DFT results

Ti2RuNiAs2 in I-42d by DFT-r2SCAN => electron effective mass 1.07 electron masses
MgHgZn2TeSe3 in Cm, +1.5% biaxial strain in the (001) plane by DFT-r2SCAN => electron effective mass 0.12 electron masses
CaHfN2 in P4/nmm by MS2 (remark: doubtful) => electron effective mass 0.35 electron masses
CaBi2O6 in P-31m, -1% biaxial strain in the (10-10) plane by DFT-PBEsol => electron effective mass 0.33 electron masses